Task: estimate the HISS result for the (100) face of tetragonal YbCu2Si2 (ytterbium copper silicide) in I4/mmm, no. 139 (3.9 Å film).
Answer: work function φ 4.04 eV

Q: What does PBEsol give for strontium-site barium (Ba_Sr) in monoclinic Sr2ZrTiO6 (strontium zirconium titanium oxide) in C2/m, no. 12 (1 in 6)?
A: The substitution energy E_sub is 0.13 eV.

Task: estimate the PBEsol result for a (100)-oriented film of Co2N (cobalt nitride) (about 8 Å thick, with Ir for the outermost Co).
Answer: average DOS within approximately ±0.2 eV of the Fermi level 0.897 states/eV per atom

Task: estimate the MS0 result for the (11-20) face of trigonal Cs2NaMnH6 (cesium sodium manganese hydride) in P-3m1, no. 164 (6.2 Å film).
Answer: valence band maximum below the vacuum level 2.20 eV

Task: estimate the PBEsol result for the (010) face of monoclinic Pb3SnS4 (lead tin sulfide) in C2/m, no. 12 (6.2 Å film) (remark: doubtful).
Answer: work function φ 3.84 eV

Task: estimate the HISS result for the (100) face of orthorhombic InAgSe2 (11.0 Å film).
Answer: calculated band gap E_g 1.95 eV
Experiment gives bulk InAgSe2 (I-42d) a band gap of 1.23 eV (approximate value).

Task: estimate the PBEsol result for a neutral Na interstitial in Na2MoF6 in P-31m (27-atom cell).
Answer: average DOS within approximately ±0.4 eV of the Fermi level 0.396 states/eV per atom, spin polarisation near the Fermi level 100 %, net μ_spin per cell 7 μB and largest local spin magnetic moment μ_spin 1.432 μB

Q: What does r2SCAN give for the (11-20) face of rhombohedral ordered ScTe0.5S0.5 in R3m, no. 160 (5.6 Å film)?
A: The calculated band gap E_g is 0.00 eV.

Q: What does LDA give for Zr2TiSe3Te3 in Cm (remark: doubtful: it includes the strain energy of another functional's geometry)?
A: The E_f is -1.03 eV atom⁻¹.

Task: estimate the r2SCAN result for tetragonal MnCo8 intermetallic in I4/mmm, no. 139.
Answer: average DOS within approximately ±0.2 eV of the Fermi level 0.574 states/eV per atom, spin polarisation near the Fermi level -53.50 % and largest local spin magnetic moment μ_spin 3.537 μB

Q: What does PBEsol give for chalcopyrite GaAgS2 in I-42d, no. 122?
A: The length of lattice vector a is 5.652 Å and the c is 10.48 Å.
As measured, it has a = 5.75, c = 10.29 Å (chalcopyrite, 298 K).

Task: estimate the HSE06 result for ruthenium-site palladium (Pd_Ru) in tetragonal CaRuRhC2 (calcium ruthenium rhodium carbide) in I-4m2, no. 119 (1 in 5).
Answer: substitution energy E_sub 0.85 eV

Q: What does r2SCAN give for a neutral phosphorus vacancy (V_P) (site 2 of 2) in monoclinic Sc8P3S4 in C2/m, no. 12 (30-atom cell)?
A: The average displacement of first-nearest-neighbor atoms away from the defect site is 0.042 Å and the largest atomic shift in the host crystal is 0.053 Å.

Q: What does rev-vdW-DF2 give for the (10-10) surface of Zr2TiAl3 in P63/mmc (14.0 Å film)?
A: The work function φ is 4.03 eV.

Q: What does HSE06+D3(BJ) give for a neutral fluorine vacancy (V_F) (site 1 of 3) in monoclinic MgB2F8 in C2/m, no. 12 (33-atom cell)?
A: The calculated largest eigenvalue gap in the neighborhood of the Fermi level is 5.090 eV, the calculated energy gap between occupied and unoccupied states is 3.499 eV, the net μ_spin per cell is 1 μB and the largest local spin magnetic moment μ_spin is 0.142 μB.

Q: What does SG4 give for the (11-20) face of beta-SrCN2 (5.9 Å film) (remark: doubtful: it includes the strain energy of another functional's geometry)?
A: The surface energy per unit area is 0.59 J/m^2.